DFT results

Calculations on the symmetric tilt grain boundary (116)[1$\bar{1}$0] of C11b-type MoSi$_2$ with r²SCAN yield a d$_{min}$(Mo-Mo) of 2.70 Å, a d$_{min}$(Mo-Si) of 2.50 Å and a d$_{min}$(Si-Si) of 2.46 Å.